First-principles data

Calculations on Ru5Mo2 (R-3m, #166) with PBEsol yield an elastic constant C33 of 590.0 GPa, an elastic constant C44 of 135.9 GPa, a Poisson's ratio (Hill average) of 0.289, a longitudinal speed of sound in a polycrystal of 6.628 km/s, a transverse speed of sound in a polycrystal of 3.611 km/s and an elastic Debye temperature of 498.2 K.

With r2SCAN, we obtain for CrMo3C2N2 (P3m1) an elastic constant C33 of 818.9 GPa, an elastic constant C44 of 260.3 GPa, a Poisson's ratio (Hill average) of 0.221, a longitudinal speed of sound in a polycrystal of 9.069 km/s, a transverse speed of sound in a polycrystal of 5.425 km/s and an elastic Debye temperature of 839.0 K.

Calculations on Al13C2 (R-3m, #166) with r2SCAN yield an elastic constant C33 of 133.5 GPa, an elastic constant C44 of 23.55 GPa, a Poisson's ratio (Hill average) of 0.340, a longitudinal speed of sound in a polycrystal of 7.298 km/s, a transverse speed of sound in a polycrystal of 3.596 km/s and an elastic Debye temperature of 438.0 K.

Calculations on Ni2TaSi2 (I4/mmm, #139) with PBEsol yield an elastic constant C33 of 337.5 GPa, an elastic constant C44 of 90.72 GPa, a Poisson's ratio (Hill average) of 0.330, a longitudinal speed of sound in a polycrystal of 5.937 km/s, a transverse speed of sound in a polycrystal of 2.992 km/s and an elastic Debye temperature of 429.4 K.

With PBEsol, we obtain for MgGeTeO6 (P312, #149) an elastic constant C33 of 161.2 GPa, an elastic constant C44 of 55.35 GPa, a Poisson's ratio (Hill average) of 0.266, a longitudinal speed of sound in a polycrystal of 6.467 km/s, a transverse speed of sound in a polycrystal of 3.649 km/s and an elastic Debye temperature of 545.2 K.

With r2SCAN, we obtain for NaKCsP (P-3m1, #164) an elastic constant C33 of 9.82 GPa, an elastic constant C44 of 9.62 GPa, a Poisson's ratio (Hill average) of 0.217, a longitudinal speed of sound in a polycrystal of 2.966 km/s, a transverse speed of sound in a polycrystal of 1.783 km/s and an elastic Debye temperature of 179.5 K.

Calculations on Pb5S4Se (I4/m) with PBEsol yield an elastic constant C33 of 147.3 GPa, an elastic constant C44 of 18.92 GPa, a Poisson's ratio (Hill average) of 0.269, a longitudinal speed of sound in a polycrystal of 3.594 km/s, a transverse speed of sound in a polycrystal of 2.020 km/s and an elastic Debye temperature of 225.2 K.

With PBEsol, we obtain for RuPd8 (I4/mmm) an elastic constant C33 of 263.8 GPa, an elastic constant C44 of 99.47 GPa, a largest spin moment on one atom of 1.493 μB, a Poisson's ratio (Hill average) of 0.348, a longitudinal speed of sound in a polycrystal of 4.987 km/s and a transverse speed of sound in a polycrystal of 2.405 km/s.

With PBEsol, we obtain for AlB4N5 (I-4, #82) an elastic constant C33 of 615.7 GPa, an elastic constant C44 of 328.9 GPa, a Poisson's ratio (Hill average) of 0.182, a Vickers hardness (empirical estimate) of 40.56 GPa, a longitudinal speed of sound in a polycrystal of 14.08 km/s and a transverse speed of sound in a polycrystal of 8.777 km/s.

Calculations on molybdenum oxytetrachloride (I4, #79) with rev-vdW-DF2 yield an elastic constant C33 of 50.51 GPa, an elastic constant C44 of 10.00 GPa and a Poisson's ratio (Hill average) of 0.223.

Calculations on NbRb3O4 (I-42m, #121) with HSE06 yield an elastic constant C33 of 38.39 GPa, an elastic constant C44 of 11.84 GPa, a Poisson's ratio (Hill average) of 0.359, a longitudinal speed of sound in a polycrystal of 3.486 km/s, a transverse speed of sound in a polycrystal of 1.636 km/s and an elastic Debye temperature of 188.6 K.

With LDA, we obtain for ZrSe2 (R-3m) an elastic constant C33 of 40.34 GPa, an elastic constant C44 of 2.17 GPa and a Poisson's ratio (Hill average) of 0.322.

With PBEsol, we obtain for Zr5Cu3 (P4/mmm) an elastic constant C33 of 152.1 GPa, an elastic constant C44 of 62.80 GPa, a Poisson's ratio (Hill average) of 0.338, a longitudinal speed of sound in a polycrystal of 4.917 km/s, a transverse speed of sound in a polycrystal of 2.431 km/s and an elastic Debye temperature of 308.7 K.

Calculations on BiCdCsBr6 (P312, #149) with r2SCAN yield an elastic constant C33 of 11.71 GPa, an elastic constant C44 of 5.16 GPa, a Poisson's ratio (Hill average) of 0.344, a longitudinal speed of sound in a polycrystal of 2.101 km/s, a transverse speed of sound in a polycrystal of 1.023 km/s and an elastic Debye temperature of 98.54 K.

With r2SCAN, we obtain for CuIn3P2Te2 (P-4m2) an elastic constant C33 of 81.77 GPa, an elastic constant C44 of 36.06 GPa, a Poisson's ratio (Hill average) of 0.295, a longitudinal speed of sound in a polycrystal of 4.180 km/s, a transverse speed of sound in a polycrystal of 2.254 km/s and an elastic Debye temperature of 246.9 K.

Calculations on MgCd3S3Se (P4/mmm, #123) with PBEsol yield an elastic constant C33 of 139.6 GPa, an elastic constant C44 of 35.16 GPa, a Poisson's ratio (Hill average) of 0.291, a longitudinal speed of sound in a polycrystal of 4.866 km/s, a transverse speed of sound in a polycrystal of 2.642 km/s and an elastic Debye temperature of 323.5 K.

Calculations on ordered Sr0.25Ba0.75Au (P3m1, #156) with HSE06 yield an elastic constant C33 of 18.21 GPa, an elastic constant C44 of 3.89 GPa, a Poisson's ratio (Hill average) of 0.349, a longitudinal speed of sound in a polycrystal of 2.073 km/s, a transverse speed of sound in a polycrystal of 0.998 km/s and an elastic Debye temperature of 97.09 K.

Calculations on VHfSb (I4/mmm, #139) with r2SCAN yield an elastic constant C33 of 254.2 GPa, an elastic constant C44 of 37.13 GPa, a Poisson's ratio (Hill average) of 0.338, a longitudinal speed of sound in a polycrystal of 4.389 km/s, a transverse speed of sound in a polycrystal of 2.171 km/s and an elastic Debye temperature of 271.0 K.

With r2SCAN, we obtain for SnInTi4C2 (P-6m2, #187) an elastic constant C33 of 272.9 GPa, an elastic constant C44 of 98.83 GPa, a Poisson's ratio (Hill average) of 0.204, a longitudinal speed of sound in a polycrystal of 6.714 km/s, a transverse speed of sound in a polycrystal of 4.096 km/s and an elastic Debye temperature of 546.8 K.

Calculations on Ga2SeTe2 (R-3m) with r2SCAN+rVV10 (remark: doubtful: it relaxed to a cell whose proportions differ from the given one's by over 8%) yield an elastic constant C33 of 37.33 GPa, an elastic constant C44 of 10.18 GPa and a Poisson's ratio (Hill average) of 0.342.

Calculations on VTlBa2O6 (R-3, #148) (on the lattice of Ba2TlNbO6) with r2SCAN yield an elastic constant C33 of 179.1 GPa, an elastic constant C44 of 47.12 GPa, a Poisson's ratio (Hill average) of 0.288, a longitudinal speed of sound in a polycrystal of 4.881 km/s, a transverse speed of sound in a polycrystal of 2.662 km/s and an elastic Debye temperature of 358.7 K.

With HSE12s, we obtain for TaCrMo2N4 (P-3m1, #164) an elastic constant C33 of 820.0 GPa, an elastic constant C44 of 231.6 GPa, a Poisson's ratio (Hill average) of 0.220, a longitudinal speed of sound in a polycrystal of 8.121 km/s, a transverse speed of sound in a polycrystal of 4.868 km/s and an elastic Debye temperature of 753.3 K.

With r2SCAN, we obtain for SnMgCs2Se4 (I-42m, #121) an elastic constant C33 of 73.84 GPa, an elastic constant C44 of 9.36 GPa, a Poisson's ratio (Hill average) of 0.265, a longitudinal speed of sound in a polycrystal of 2.846 km/s, a transverse speed of sound in a polycrystal of 1.609 km/s and an elastic Debye temperature of 165.1 K.

With r2SCAN, we obtain for AlCuMg2S4 (I-42m, #121) an elastic constant C33 of 97.99 GPa, an elastic constant C44 of 35.42 GPa, a Poisson's ratio (Hill average) of 0.334, a longitudinal speed of sound in a polycrystal of 6.280 km/s, a transverse speed of sound in a polycrystal of 3.136 km/s and an elastic Debye temperature of 383.4 K.